Calculated properties

Crystal; Symmetry; Case; Method; Remark; Result
monoclinic MgPbSSe; P2/m, monoclinic; neutral missing sulfur atom (v(S)), supercell size: 32 atoms, reference: pure elements; HSE; doubtful: it includes the strain energy of another functional's geometry; formation energy 2.43 eV
monoclinic Mn4CrO8; C2/m, monoclinic; cobalt substituting for manganese (Co(Mn)) (site 2 of 3), 1 out of 8; r²SCAN; not the ground state; substitution energy 1.94 eV
IrPd3As8; R-3; -; GGA-PBEsol; -; volume 17.7 Å³/atom
In7AlP2As6; Pmm2; N substituting for P (next to 4 In), 1 in 4; SOGGA11; -; substitution energy 1.34 eV